Calculated properties

Zn<sub>3</sub>WO<sub>6</sub>(102) (P-42<sub>1</sub>m, tetragonal) was studied in HSE06, as a correction to r2SCAN+rVV10, where its HSE06 depth of the valence band maximum below the vacuum level equals 8.05 eV and its EA (HSE06, most stable surface) equals 4.46 eV.